Computed values

[HSE06-D3(BJ)] α-cristobalite SiO2(101) with 4.9 single silanols per nm², band of the Hf-O stretch of OH bonded to Hf and O (mixed with the skeletal bend at O bonded to Hf and O; one mode per cell) at the reacting site after the step O-HfCl3* + H2O2 → O-HfCl2(OOH)* + HCl (earlier: HfCl4 binds at O-H and loses Cl as HCl), 1.6 nm² cell (remark: the product may have lower forms): mean bond length ⟨r⟩ of the stretching bonds = 2.247 Å